| Crystal | Case | Method | Remark | Result |
|---|---|---|---|---|
| clean TiN (100) facet | reaction MoCl5 → MoCl4* + Cl* at a full inhibitor layer of benzoic acid (bound by PhCOOH → C7H5O2* + ½ H2; 5.6 per nm²), less one molecule per cell,, 1.78 nm² cell, gas at 10 Pa | transition-state theory on r2SCAN+rVV10 | not checked against measurements; each molecule is taken to wait as the bound ion; from a constrained structure, not a true saddle; the adsorbed precursor is ionized, so this holds only at about one per cell; the top may be a constrained point on the way into the layer; with estimated vibrations | Arrhenius parameter Ea for the rate constant from the adsorbed state at 400 °C 3.11 eV; base-10 logarithm of the Arrhenius A factor for reaction from the adsorbed precursor state in s⁻¹ at 400 °C 11.2; log10 k_fwd (k_fwd in s⁻¹, adsorbed reactant) at 400 °C -12.1 |
| β-Si3N4(0001) with 6.0 × 10¹⁴ cm⁻² OH and 6.0 × 10¹⁴ cm⁻² NH | reaction O-H* + Mo(PhEt)2 → O-Mo(PhEt)(PhEt·H)* (Mo(PhEt)2 = bis(ethylbenzene)molybdenum), 1.50 nm² cell, gas at 10 Pa | transition-state theory on HSE06-D3(BJ)//r2SCAN+rVV10 | r2SCAN+rVV10 missed its lab check on sticking probabilities; a lower path may exist; the slab has a lower form | Arrhenius parameter Ea for the rate constant from the adsorbed state at 250 °C 1.63 eV; log10 k_fwd (k_fwd in s⁻¹, adsorbed reactant) at 250 °C -2.9; decadic logarithm of the reverse reaction rate constant, k in s⁻¹, at 250 °C 5.2; log10(r_fwd / s⁻¹) per site at 250 °C, reverse reaction neglected -8.5 |
| clean Co(0001) surface | reaction C2H5O* + H2 → EtOH + H* at a full inhibitor layer of ethanol (bound by EtOH → C2H5O* + ½ H2; 5.4 per nm²), 1.47 nm² cell, gas at 10 Pa | transition-state theory on optB88-vdW//r2SCAN+rVV10 | r2SCAN+rVV10 missed its lab check on layers' densities and losses; a bond of the adsorbed molecule is much longer than in the gas | Arrhenius parameter Ea for the rate constant from the adsorbed state at 250 °C 0.50 eV; log10 k_fwd (k_fwd in s⁻¹, adsorbed reactant) at 250 °C 8.2 |
| clean Cu(111) surface | reaction RuCpEt(CO)2 → Ru(C5H5)Et(CO)* + CO* (RuCpEt(CO)2 = dicarbonyl(cyclopentadienyl)(ethyl)ruthenium) at a full inhibitor layer of aniline (bound by aniline → C6H6N* + ½ H2; 5.4 per nm²), 1.48 nm² cell, gas at 10 Pa | transition-state theory on r2SCAN+rVV10 | not checked against measurements; a structure isn't fully relaxed; a surface atom is drawn up, over an unknown barrier; from a constrained structure, not a true saddle; its electronic state is in doubt; with estimated vibrations | Arrhenius parameter Ea for the rate constant from the adsorbed state at 250 °C 3.03 eV; base-10 logarithm of the Arrhenius A factor for reaction from the adsorbed precursor state in s⁻¹ at 250 °C 12.2; log10 k_fwd (k_fwd in s⁻¹, adsorbed reactant) at 250 °C -16.9; log10 of the reaction probability at 250 °C -31.3 |
| hydroxylated hexagonal La2O3(0001), with 10.0 OH per nm² | reaction [C4H9S]* + MoCl5 → Cl* + [C4H9S]MoCl4 at a full inhibitor layer of butanethiol (bound by BuSH + OH* → C4H9S* + H2O; 5.8 per nm²), 1.20 nm² cell, gas at 10 Pa | transition-state theory on r2SCAN+rVV10 | not checked against measurements; a higher saddle may lie on the way; an unconfirmed saddle; the slab has a lower form; the surface has many forms, and lower ones may exist; with estimated vibrations | Arrhenius parameter Ea for the rate constant from the adsorbed state at 400 °C 2.78 eV; base-10 logarithm of the Arrhenius A factor for reaction from the adsorbed precursor state in s⁻¹ at 400 °C 11.5; log10 k_fwd (k_fwd in s⁻¹, adsorbed reactant) at 400 °C -9.4; log10 of the reaction probability at 400 °C -23.0 |
| clean TiC (100) facet | reaction [C4H9S]* + Hf(NMe2)4 → NMe2* + [C4H9S]Hf(NMe2)3 (Hf(NMe2)4 = tetrakis(dimethylamido)hafnium) at a full inhibitor layer of butanethiol (bound by BuSH → C4H9S* + H*; 2.5 per nm²), less one molecule per cell,, 1.21 nm² cell, gas at 10 Pa | transition-state theory on r2SCAN+rVV10 | not checked against measurements; crowded by its periodic images; from a constrained structure, not a true saddle; with estimated vibrations | Arrhenius parameter Ea for the rate constant from the adsorbed state at 250 °C 1.50 eV; base-10 logarithm of the Arrhenius A factor for reaction from the adsorbed precursor state in s⁻¹ at 250 °C 13.1; log10 k_fwd (k_fwd in s⁻¹, adsorbed reactant) at 250 °C -1.4 |
| bare amorphous HfO2 | reaction HfCp(NMe2)3 → Hf(C5H5)(NMe2)2* + NMe2* (HfCp(NMe2)3 = (cyclopentadienyl)tris(dimethylamido)hafnium), 1.19 nm² cell, gas at 10 Pa | transition-state theory on ωB97M-V//r2SCAN+rVV10 | r2SCAN+rVV10 missed its lab check on sticking probabilities; crowded by its periodic images; one patch of a glass that a learned potential made | Arrhenius parameter Ea for the rate constant from the adsorbed state at 250 °C 0.22 eV; log10 k_fwd (k_fwd in s⁻¹, adsorbed reactant) at 250 °C 11.6 |
| (0001) face of AlN with NH2 on three quarters of the surface aluminum atoms and NH3 on the remainder, after MoOF4 converts one N-H* site to N-MoOF3* with loss of HF | reaction MoOF3* + H2 → MoHOF2* + HF, 1.00 nm² cell, gas at 10 Pa | transition-state theory on HSE06-D3(BJ)//r2SCAN+rVV10 | not checked against measurements; the polar slab has an unscreened field; the precursor's own reaction is doubtful; the reference surface relaxed to a lower form | Arrhenius parameter Ea for the rate constant from the adsorbed state at 250 °C 1.33 eV; log10 k_fwd (k_fwd in s⁻¹, adsorbed reactant) at 250 °C -2.6; decadic logarithm of the reverse reaction rate constant, k in s⁻¹, at 250 °C 8.8; −kB d ln k_des/d(1/T) of the gaseous product at 250 °C 0.38 eV; log10 of the desorption rate constant of the gaseous product in s⁻¹ at 250 °C 11.4; log10 of the reaction probability at 250 °C -15.7 |
| wurtzite-type CoO(0001) surface with a bridging OH coverage of 5.7 nm⁻² (model of the native oxide of Co) | reaction [C4H9O3P]H* + HfCl4 → [C4H9O3P]HfCl3* + HCl at a full inhibitor layer of butylphosphonic acid (bound by BuPO3H2 → PC4H10O3* + H*; 2.8 per nm²), 1.40 nm² cell, gas at 10 Pa | transition-state theory on rev-vdW-DF2//r2SCAN+rVV10 | not checked against measurements; from a constrained structure, not a true saddle; the rate leaves out the wait in a deeper state, so may be far too fast; the top is only an upper limit; the top may be a constrained point on the way into the layer; this method nearly closes the oxide's gap; with estimated vibrations | Arrhenius parameter Ea for the rate constant from the adsorbed state at 250 °C 0.84 eV; log10 of the reaction probability at 250 °C -0.7 |
| amorphous Al2O3 surface bearing 7.2 OH groups per nm² | reaction O-H* + MoO2Cl2 → O-MoO2Cl* + HCl at a full inhibitor layer of (dimethylamino)dimethyl(3,3,3-trifluoropropyl)silane (bound by SiMe2(C2H4CF3)(NMe2) + H* → SiC5H10F3* + C2H7N; 1.8 per nm²), less one molecule per cell,, 1.11 nm² cell, gas at 10 Pa | transition-state theory on optB88-vdW//r2SCAN+rVV10 | not checked against measurements; one patch of a glass that a learned potential made; the slab has a lower form; with estimated vibrations | Arrhenius parameter Ea for the rate constant from the adsorbed state at 400 °C 0.82 eV; log10 k_fwd (k_fwd in s⁻¹, adsorbed reactant) at 400 °C 7.1; decadic logarithm of the reverse reaction rate constant, k in s⁻¹, at 400 °C 10.8; log10 of the reaction probability at 400 °C -0.1 |
| amorphous WO3 slab with 4.1 OH per nm², standing in for the native oxide on W, on which O-H* + MoOCl4 → O-MoOCl3* + HCl has taken place | reaction MoOCl3* + H2 → MoHOCl2* + HCl, 1.46 nm² cell, gas at 10 Pa | transition-state theory on rev-vdW-DF2//r2SCAN+rVV10 | not checked against measurements; one patch of a glass that a learned potential made; the precursor's own reaction is doubtful; the reference surface relaxed to a lower form | Arrhenius parameter Ea for the rate constant from the adsorbed state at 250 °C 1.33 eV; log10 k_fwd (k_fwd in s⁻¹, adsorbed reactant) at 250 °C -2.6; decadic logarithm of the reverse reaction rate constant, k in s⁻¹, at 250 °C 7.5; −kB d ln k_des/d(1/T) of the gaseous product at 250 °C 0.21 eV; log10 of the desorption rate constant of the gaseous product in s⁻¹ at 250 °C 12.4; log10 of the reaction probability at 250 °C -15.4 |
| clean W(110) surface | reaction [C6H5O3P]H* + HfCl4 → [C6H5O3P]HfCl3* + HCl at a full inhibitor layer of phenylphosphonic acid (bound by PhPO3H2 → PC6H6O3* + ½ H2; 2.0 per nm²), 1.48 nm² cell, gas at 10 Pa | transition-state theory on rev-vdW-DF2//r2SCAN+rVV10 | not checked against measurements; with estimated vibrations | Arrhenius parameter Ea for the rate constant from the adsorbed state at 250 °C 0.63 eV; log10 k_fwd (k_fwd in s⁻¹, adsorbed reactant) at 250 °C 7.1; decadic logarithm of the reverse reaction rate constant, k in s⁻¹, at 250 °C 12.0; log10 of the reaction probability at 250 °C -0.9 |
| amorphous MoO3 with 4.1 OH per nm² (a model of molybdenum's native oxide), carrying the product of Ru(chd)(CO)3 → Ru(chd)(CO)2* + CO | reaction Ru(chd)(CO)2* + H2 → RuH(chd)(CO)2* + H* (with that H on an atom that held the fragment), 1.46 nm² cell, gas at 10 Pa | transition-state theory on r2SCAN+rVV10 | not checked against measurements; a spin crossing wasn't calculated; one patch of a glass that a learned potential made; the precursor's own reaction is doubtful | Arrhenius parameter Ea for the rate constant from the adsorbed state at 250 °C 0.49 eV; base-10 logarithm of the Arrhenius A factor for reaction from the adsorbed precursor state in s⁻¹ at 250 °C 11.8; log10 k_fwd (k_fwd in s⁻¹, adsorbed reactant) at 250 °C 7.1; decadic logarithm of the reverse reaction rate constant, k in s⁻¹, at 250 °C 1.6; log10(r_fwd / s⁻¹) per site at 250 °C, reverse reaction neglected -1.8 |
| clean Rh(111) surface | reaction HfCl4 → HfCl3* + Cl* at a full inhibitor layer of (dimethylamino)trimethylsilane (bound by SiMe3(NMe2) → SiC5H14N* + ½ H2; 2.0 per nm²), less one molecule per cell,, 0.99 nm² cell, gas at 10 Pa | transition-state theory on rev-vdW-DF2//r2SCAN+rVV10 | not checked against measurements; its electronic state is in doubt; r2SCAN+rVV10's magnetism here may be an artefact; with estimated vibrations | Arrhenius parameter Ea for the rate constant from the adsorbed state at 250 °C 0.31 eV; log10 k_fwd (k_fwd in s⁻¹, adsorbed reactant) at 250 °C 10.1; decadic logarithm of the reverse reaction rate constant, k in s⁻¹, at 250 °C 6.5; log10(r_fwd / s⁻¹) per site at 250 °C, reverse reaction neglected 4.1 |
| hydrogen-passivated Si0.5Ge0.5(100)-(2×1) surface with a single H on every dimer atom | reaction Ge-H* + Si3H8 → Ge-SiH(SiH3)2* + H2, 1.22 nm² cell, gas at 10 Pa | transition-state theory on rev-vdW-DF2//r2SCAN+rVV10 | this method missed its lab check on sticking probabilities; one random arrangement of the alloy | Arrhenius parameter Ea for the rate constant from the adsorbed state at 250 °C 1.63 eV; log10 k_fwd (k_fwd in s⁻¹, adsorbed reactant) at 250 °C -3.0; decadic logarithm of the reverse reaction rate constant, k in s⁻¹, at 250 °C -8.4; log10 of the reaction probability at 250 °C -16.7 |
| clean Ru(0001) surface | reaction Hf(NMe2)4 → Hf(NMe2)3* + NMe2* (Hf(NMe2)4 = tetrakis(dimethylamido)hafnium) at a full inhibitor layer of octylphosphonic acid (bound by OctPO3H2 → PC8H18O3* + ½ H2; 5.7 per nm²), 1.57 nm² cell, gas at 10 Pa | transition-state theory on rev-vdW-DF2//r2SCAN+rVV10 | not checked against measurements; a structure isn't fully relaxed; a surface atom is drawn up, over an unknown barrier; from a constrained structure, not a true saddle; with estimated vibrations | Arrhenius parameter Ea for the rate constant from the adsorbed state at 250 °C 7.26 eV; log10 k_fwd (k_fwd in s⁻¹, adsorbed reactant) at 250 °C -61.3; log10 of the reaction probability at 250 °C -76.5 |
| methylated amorphous SiO2 (a model of SiOCH), with 2.8 Si-CH3 and 1.4 OH per nm², carrying the product of O-H* + Ru(dmpd)2 → O-Ru(dmpd)* + Hdmpd | reaction Ru(dmpd)* + H2 → RuH* + Hdmpd, 1.45 nm² cell, gas at 10 Pa | transition-state theory on optB88-vdW//r2SCAN+rVV10 | not checked against measurements; a spin crossing wasn't calculated; one patch of a glass that a learned potential made; the precursor's own reaction is doubtful; the slab may have a lower form | Arrhenius parameter Ea for the rate constant from the adsorbed state at 250 °C 0.30 eV; log10 k_fwd (k_fwd in s⁻¹, adsorbed reactant) at 250 °C 9.6; decadic logarithm of the reverse reaction rate constant, k in s⁻¹, at 250 °C 12.2; log10(r_fwd / s⁻¹) per site at 250 °C, reverse reaction neglected 3.3 |
| (2×1)-O/Mo(110) with 1/2 ML of O at 3-fold sites | reaction [C4H9S]* + MoO2Cl2 → Cl* + [C4H9S]MoO2Cl at a full inhibitor layer of butanethiol (bound by BuSH → C4H9S* + ½ H2; 5.0 per nm²), 1.82 nm² cell, gas at 10 Pa | transition-state theory on optB88-vdW//r2SCAN+rVV10 | not checked against measurements; from a constrained structure, not a true saddle; the top may be a constrained point on the way into the layer; with estimated vibrations | Arrhenius parameter Ea for the rate constant from the adsorbed state at 400 °C 1.54 eV; log10 k_fwd (k_fwd in s⁻¹, adsorbed reactant) at 400 °C 0.6; decadic logarithm of the reverse reaction rate constant, k in s⁻¹, at 400 °C 12.9; log10 of the reaction probability at 400 °C -11.0 |
| a-Si2N2O (NH2: 1.7 nm⁻², OH: 3.4 nm⁻², NH: 3.4 nm⁻²) | reaction O-H* + RuCp2 → O-Ru(C5H5)* + CpH (RuCp2 = bis(cyclopentadienyl)ruthenium), 1.18 nm² cell, gas at 10 Pa | transition-state theory on rev-vdW-DF2//r2SCAN+rVV10 | this method missed its lab check on sticking probabilities; its edge-sharing tetrahedra may be unusually reactive; one patch of a glass that a learned potential made; the slab has a lower form | Arrhenius parameter Ea for the rate constant from the adsorbed state at 250 °C 2.03 eV; log10 k_fwd (k_fwd in s⁻¹, adsorbed reactant) at 250 °C -7.1; decadic logarithm of the reverse reaction rate constant, k in s⁻¹, at 250 °C 6.7; log10(r_fwd / s⁻¹) per site at 250 °C, reverse reaction neglected -14.0 |
| hydroxylated rutile SnO2(110) with terminal and bridging OH at 4.7 and 4.7 per nm² respectively | reaction O-H* + RuCp2 → O-Ru(C5H5)* + CpH (RuCp2 = bis(cyclopentadienyl)ruthenium), 1.29 nm² cell, gas at 10 Pa | transition-state theory on optB88-vdW//r2SCAN+rVV10 | r2SCAN+rVV10 missed its lab check on sticking probabilities; an electron probably moves on adsorption; other bonds change too; sensitive to the slab's thickness | Arrhenius parameter Ea for the rate constant from the adsorbed state at 250 °C 1.62 eV; log10 k_fwd (k_fwd in s⁻¹, adsorbed reactant) at 250 °C -3.1 |